Simulation summary

Formula	Space group	Functional	Result
niobium titanium molybdenum boride NbTi2MoB4	Amm2, orthorhombic	r2SCAN	ΔHf -0.87 eV atom⁻¹
BaSrMgMoO6	F-43m, cubic	r2SCAN	a-axis lattice constant 8.002 Å; ρ 5.719 g/cm3; mean nearest-neighbour (NN) spacing 2.118 Å